HISS predicts that an interstitial fluorine atom (F_i) in IGZO (P2/m) (ordered cation arrangement, net magnetization 1 μB (q = 0), 0 μB (q = -1)) has a generalized coordinate change ΔQ, charge states 0/-1 of 5.13 amu^½ Å and a maximum atomic displacement between charge states 0 and -1 of 0.61 Å.
optB88-vdW//rev-vdW-DF2 predicts that the surface reaction CHC(CF3)O_ads → CHC(CF2)O_ads + F_ads on single-crystal Cu(111) (remark: not checked against measurements) has a reaction energy with each species adsorbed separately of 0.75 eV.
r2SCAN predicts that interfacial W in the Ru(0001)/N-TiN(111) coincidence interface (N-terminated TiN) (A = 1.01 nm² per solute, coincidence lattice of 16:13 surface meshes, azimuthal rotation 13.9°, TiN strained by 0.3% and 0.3%) (remark: this method missed its lab check; an idealized interface, with no sites tried inside the TiN) has a Rice-Wang ΔW_sep per solute, solute retained on the cleaved Ru surface (< 0 embrittling) of 0.44 eV and a change in the Griffith work of interfacial separation due to the solute (solute on the Ru fracture surface) of 0.07 J/m2.
r2SCAN-D4//ωB97X-D3(BJ) predicts that the gas-phase electron-impact dissociative ionization IBr + e⁻ → I⁺ + Br + 2e⁻ (remark: not checked against measurements) has a thermochemical onset at 0 K of 12.17 eV.
r2SCAN gives a single Ru atom inserted into the a-Si:H network at 10 at.% H (q = +1, average of the lowest-energy sites of the cells) (remark: this method missed its lab check; a learned potential made the glass; an electronic state is unsure; charge or spin leaves the guest in some cells) a nearest-neighbor distance of Ru of 2.10 Å.
rev-vdW-DF2 gives the SiI3CH3 adsorbate on the Si termination of TiSi(210) (axis convention b < c < a) (remark: this method missed its lab check on binding energies; an adsorbate has partly split; some starts fell apart, so it may be short-lived) a free energy of adsorption with harmonic vibrational contributions at 200 °C and 10 Pa of -0.64 eV, a free energy of adsorption with harmonic vibrational contributions at 300 °C and 10 Pa of -0.38 eV and a free energy of adsorption with harmonic vibrational contributions at 400 °C and 10 Pa of -0.11 eV.
PBEsol on rescaled r2SCAN geometries predicts that a substrate-free layer, 1.14 nm thick, parallel to the (100) plane of rhodium (Fm-3m) (6-atomic-layer slab, ordered H adsorption on the top side at a coverage of 6.9 × 10¹⁴ atoms/cm²) (remark: not checked against measurements) has a [E(slab + n H) − E(slab) − (n/2) E(H2)]/n without ZPE of -0.70 eV.
rev-vdW-DF2//r2SCAN+rVV10 gives the reaction HfCp2Cl2 → Hf(C5H5)2Cl* + Cl* (HfCp2Cl2 = dichlorobis(cyclopentadienyl)hafnium) on a-Al2O3 with an OH site density of 7.2 sites/nm² (1.11 nm² supercell) (remark: r2SCAN+rVV10 missed its lab check on barriers; one patch of a glass that a learned potential made; the slab has a lower form) an activation barrier from the adsorbed state of 0.17 eV and a ΔETS (vs. separated reactants) of -1.03 eV.
r2SCAN gives an O atom (bonded to 3 In; 3.70 Å from the defect) at an O vacancy (charge 0; the missing O was bonded to 3 In; nearest metals In at 1.7 Å, In at 2.0 Å, In at 2.6 Å, Zn at 3.3 Å and In at 3.6 Å) in amorphous 3:1:1 indium-gallium-zinc oxide (remark: not checked against measurements; a learned potential made the glass; with the core hole its sign may differ) an initial-state ΔBE(O 1s) vs. the O mean in the defect-free film of -0.33 eV and an O 1s BE shift (initial state only, same atom, defective minus pristine) of -0.21 eV.
RPBE on r2SCAN geometries predicts that In substituting for Si at the (001) stacking fault in titanium disilicide (Fddd) (fault vector 1/4[110], cell axes ordered b < a < c) (remark: not checked against measurements) has a ΔE_seg (site adjacent to the fault plane, nearest position, negative = segregation favored) of -0.088 eV.
HSE06-D3(BJ)//r2SCAN+rVV10 predicts that tetrakis(dimethylamido)titanium adsorbed on a-HfO2 with an OH site density of 6.7 sites/nm² (1.19 nm² supercell) (remark: not checked against measurements; includes a rearrangement of the surface; one patch of a glass that a learned potential made) has an adsorption energy for molecular (undissociated) adsorption, negative if favourable of -1.68 eV.
r2SCAN gives 2D SnS (monolayer, SnS prototype) (at -1% biaxial strain, in a form with the polar displacement turned along the zigzag axis, on the polar form's lattice) (remark: not checked against measurements) a relative energy (polar phase set to zero) of 188.72 meV per 4-atom cell.
harmonic transition-state theory on RPBE//rev-vdW-DF2 predicts that the reaction SiH4* + Cl* → SiH3* + HCl* on Co/Si-terminated CoSi(100) precovered with 8.5 Cl per nm² (surface cell area 1.17 nm²) (remark: the surface itself rearranges; the barrier may be too high, as the path starts above the reactants' lowest state; the layer rearranges into a higher form than its reference, and a lower one may exist) has a common logarithm of the rate constant of the back reaction in s⁻¹ per site, at 300 °C and unit coverages of -12.9.
PBEsol ΔSCF on r2SCAN+rVV10 geometries gives a C atom (bonded to H, C and N; the lower in binding energy of 2 such) of gaseous imidazole (isolated, in vacuum) a C 1s binding energy (referenced to the vacuum level, calibrated to one measured line) of 290.93 eV and a C 1s binding energy shift relative to C bonded to 4 H in gas-phase CH4 of 0.09 eV.
ωB97M-V//ωB97X-D3(BJ) predicts that gaseous AlBrI⁻ (anion of: bromoiodoaluminium) has a spin multiplicity of the ground state of 1.
PBEsol predicts that the Σ27 (552)[1-10] symmetric tilt grain boundary in fcc Al (remark: not checked against measurements) has a work of separation, W_sep of 1.70 J/m2.